CeB3C3 (space group R3m, No. 160) / r2SCAN (remark: doubtful: it includes the strain energy of another functional's geometry) / formation energy -0.20 eV per atom
ScCu4Al8 (space group I4/mmm, No. 139) / PET-MAD-S 1.6 (machine-learned potential) / formation energy -0.30 eV per atom
AgAu2 (space group Cmmm, No. 65) / SevenNet-l3i5 (machine-learned potential) / formation energy 0.01 eV per atom
Ta3NbSe16I2 (space group F222, No. 22) / rSCAN (remark: doubtful: it includes the strain energy of another functional's geometry) / formation energy -0.62 eV per atom